Q: What does MS1 give for WIr₂Co [I4/mmm] (moments alternating up-down-up-down)?
A: The magnetic moment per atom is 0.00 μB/atom.